First-principles data

adsorbate-free cubic-phase TaN(100) with structural distortion, I atom (bonded to Si, and to Ta of the surface; one of 2 alike) of intact adsorbed SiH2I2, adsorbate coverage of 0.65 per nm² by r2SCAN on r2SCAN+rVV10 geometries (remark: the thin slab distorts; the surface is metastable, as it has a lower form; at best metastable, as a reacted form is lower) -> initial-state Bader charge of I (no core hole) -0.56 e, Bader charge of I with the core hole (hole charge included) 0.00 e, Bader electrons gained by the adsorbate upon core-hole creation (overestimates the charge transfer) 0.45, CLS_max − CLS_min for I 3d5/2 over like atoms (initial state) 0.06 eV
bare (010) surface of NiSi (space group Pnma, b < a and b < c), I atom (bonded to Si) of intact adsorbed SiI4, adsorbate coverage of 0.89 per nm² by r2SCAN on r2SCAN+rVV10 geometries (remark: the thin slab distorts; the surface is metastable, as it has a lower form; partly dissociated, with a bond stretched by over 18%; at best metastable, as a reacted form is lower; a charge-transfer final state, so the main line may lie higher) -> Bader charge of I with the core hole (hole charge included) 0.03 e, Bader electrons gained by the adsorbate upon core-hole creation (overestimates the charge transfer) 0.81
clean (0001) face of Al2O3 in the alpha phase, I atom (bonded to Ti) of intact adsorbed TiI4, adsorbate coverage of 0.73 per nm² by r2SCAN on r2SCAN+rVV10 geometries (remark: partly dissociated, with a bond stretched by over 18%; at best metastable, as a reacted form is lower; less sure, as electrons probably drifted into a level that the hole pulls down) -> Bader charge of I with the core hole (hole charge included) 0.09 e, Bader electrons gained by the adsorbate upon core-hole creation (overestimates the charge transfer) 0.25
clean Si(100)-p(2×2) with buckled dimers, I atom (bonded to Ti) of intact adsorbed TiI4, adsorbate coverage of 0.85 per nm² by r2SCAN on r2SCAN+rVV10 geometries (remark: at best metastable, as a reacted form is lower) -> initial-state Bader charge of I (no core hole) -0.53 e